DFT results

We ran r2SCAN on the (11-1) surface plane of triclinic Li3MoO4(OH) (P-1) and found that its ionization energy is 6.9 eV.

We ran r²SCAN+rVV10 on o'-P2O5 (100) and found that its ionization energy is 9.9 eV.